Q: What does r2SCAN+rVV10 give for the band of the symmetric C-H stretch of CH3 bonded to C (one mode per cell) at the reacting site after the step ZnEt2 → ZnEt* + Et* on Mo(110) with no preadsorbed species (1.1 nm² supercell) (remark: not checked against measurements; the product may have lower forms)?
A: The per-cell infrared absorption intensity for light polarized normal to the surface is 1.8 km/mol.

Task: estimate the r2SCAN+rVV10 result for the band of the Si-O stretch of OH bonded to Si (mixed with the bend of OH bonded to Si; motion of the slab's own bonds; the lower in wavenumber of 2 such; one mode per cell) at the reacting site after the step O-H* + HfCp2Cl2 → O-Hf(C5H5)2Cl* + HCl on α-cristobalite SiO2(101) surface with 4.9 single silanol groups per nm² (1.6 nm² supercell) (remark: not checked against measurements; the product may have lower forms).
Answer: per-cell infrared absorption intensity for light polarized normal to the surface 24 km/mol

Q: What does rev-vdW-DF2 give for the band of the C-C stretch of CH2 bonded to C and Si (mixed with the C-C stretch of CH3 bonded to C; rock of CH3 bonded to C; the lower in wavenumber of 2 such; one mode per cell) at the reacting site after the step N-H* + Si(nPr)(OMe)3 → N-Si(nPr)(OMe)2* + MeOH on β-Si3N4(0001) with 6.0 NH2 and 6.0 NH per nm² (1.5 nm² cell) (remark: not checked against measurements; the product may have lower forms)?
A: The per-cell infrared absorption intensity for light polarized normal to the surface is 0.1 km/mol.

Q: What does PBEsol give for the band of the scissor of SiH2 bonded to two Ge (one mode per cell) at the reacting site before the step SiH2* → Si* + H2(g) (bridging the two atoms of one dimer (Ge and Ge)) on otherwise H-covered Si(001)-2×1, with its top layer of Ge (2.4 nm² cell) (remark: not checked against measurements)?
A: The per-cell infrared absorption intensity for light polarized normal to the surface is 54 km/mol.

Q: What does PBEsol give for the band of the symmetric Hf-F stretch of F bonded to two Hf (one mode per cell) on amorphous HfO2 slab bearing 6.7 F atoms per nm² of surface (1.2 nm² supercell) (remark: not checked against measurements; one small patch, and a learned potential made the glass)?
A: The per-cell infrared absorption intensity for light polarized normal to the surface is 4.8 km/mol.

Task: estimate the rev-vdW-DF2 result for the band of the umbrella of CH3 bonded to N (mixed with the antisymmetric deformation of CH3 bonded to N; 7 modes per cell) at the reacting site after the step Hf(NMe2)4 → Hf(NMe2)3* + NMe2* on Ir(111) with no preadsorbed species (1.0 nm² supercell) (remark: not checked against measurements; the product may have lower forms).
Answer: per-cell infrared absorption intensity for light polarized normal to the surface 2.1 km/mol

Task: estimate the PBEsol result for the band of the C-H stretch of CH3 bonded to N (the lower in wavenumber of 2 such; 2 modes per cell) at the reacting site before the step NMe2* → NMe* + CH3* (earlier: NMe2 is adsorbed alone) on bare Ru(0001) (1.0 nm² cell) (remark: not checked against measurements).
Answer: per-cell infrared absorption intensity for light polarized normal to the surface 17 km/mol

Q: What does rev-vdW-DF2 give for the band of the C-C stretch of CH bonded to two C and Co (mixed with the bend of CH bonded to two C and Co; the higher in wavenumber of 2 such; 2 modes per cell) at the reacting site after the step CoCp(CO)2 → Co(C5H5)(CO)* + CO* on Rh(111) with no preadsorbed species (1.0 nm² supercell) (remark: not checked against measurements; the product may have lower forms)?
A: The per-cell infrared absorption intensity for light polarized normal to the surface is 0.0 km/mol.

Task: estimate the r2SCAN+rVV10 result for the band of the O-H stretch of hydrogen-bonded OH bonded to two Zn (one mode per cell) at the reacting site after the step O-H* + O-ZnEt* → (O)2Zn* + C2H6 (earlier: ZnEt2 binds at O-H and loses Et as C2H6) on amorphous InGaZnO4 with 6.9 OH per nm² (1.2 nm² cell) (remark: not checked against measurements; one small patch, and a learned potential made the glass; the product may have lower forms).
Answer: per-cell infrared absorption intensity for light polarized normal to the surface 19 km/mol

Q: What does rev-vdW-DF2 give for the band of the rock of CH3 bonded to Si (the higher in wavenumber of 2 such; 3 modes per cell) at the reacting site after the step O-H* + SiMe3(NMe2) → O-SiMe3* + HNMe2 on ZrO2(-111) (monoclinic, hydroxylated, 4.5 bridging OH/nm²) (1.3 nm² supercell) (remark: not checked against measurements; the product may have lower forms)?
A: The per-cell infrared absorption intensity for light polarized normal to the surface is 16 km/mol.

Task: estimate the PBEsol result for the band of the Hf-N stretch of N bonded to two C and Hf (one mode per cell) at the reacting site after the step Hf(NEtMe)4 → Hf(NEtMe)3* + NEtMe* on clean Ge(100)-p(2×2) with buckled dimers (1.3 nm² supercell) (remark: not checked against measurements; another conformer than in r2SCAN+rVV10; the product may have lower forms; rough, from few k-points).
Answer: infrared band strength per cell, summed over the two in-plane axes 2.1 km/mol

Task: estimate the PBEsol result for the band of the N-C stretch of CH3 bonded to N (mixed with the C-C stretch of CH3 bonded to C; 3 modes per cell) at the reacting site after the step Si-H* + Hf(NEtMe)4 → Si-Hf(NEtMe)3* + HNEtMe on Si0.5Ge0.5(100)-(2×1), with one H on each dimer atom (1.2 nm² cell) (remark: not checked against measurements; one random arrangement of the alloy; the product may have lower forms).
Answer: per-cell infrared absorption intensity for light polarized normal to the surface 11 km/mol